Simulation summary

Task: estimate the DFT (PBEsol) result for Rh2O3(II)-type gallium sesquioxide (remark: doubtful).
Answer: hole effective mass (harmonic mean over directions) 2.132 m_e